{"compound": "calcium gallium aluminum oxide Ca₄Ga₇AlO₁₆", "space_group": "Pm, #6", "method": "HSE06", "calculated band gap [eV]": 5.2}